Simulation summary

With rMS-RPBEl, we obtain for a (010)-oriented monoclinic Na3Fr2Br5 surface (C2/m, No. 12) (7.0 Å thick layer) (remark: doubtful: it includes the strain energy of another functional's geometry) a surface energy of 0.14 J/m^2. Calculations on a (110)-oriented cubic AlIrTaLi surface (F-43m, No. 216) (15.1 Å thick layer) with HSE06 yield a workfunction of 3.82 eV.